First-principles data

MgZn3Se4 (space group P-43m), F on Se's site, an ordered alloy by DFT-r2SCAN → Bader charge on F for defect charge state q = +1 -0.87 e, Bader charge on F for defect charge state q = -1 -0.90 e